First-principles data

amorphous InGaZnO4 of low density (5.53 g/cm³), O atom (bonded to 1 In and 2 Ga; 2.57 Å from the defect) at interstitial H (charge -1; as a hydroxyl; nearest metals Ga at 2.4 Å, In at 2.6 Å, In at 2.7 Å, Ga at 2.7 Å and Ga at 2.9 Å)
functional: LAK on r²SCAN geometries
remark: such values missed their lab check; a learned potential made the glass; metals trap two of the electrons, and in HSE06 such forms are almost never as stable as charge +1
quadrupole coupling C_Q of ¹⁷O: 4.63 MHz

non-crystalline In–Ga–Zn oxide with [In]:[Ga]:[Zn] = 1:1:2, O atom (bonded to 2 In and 2 Zn at 1.94 to 2.13 Å), defect-free, melt-quenched sample 6
functional: r²SCAN with semicore states
remark: such values missed their lab check; a learned potential made the glass
quadrupole coupling C_Q of ¹⁷O: 2.09 MHz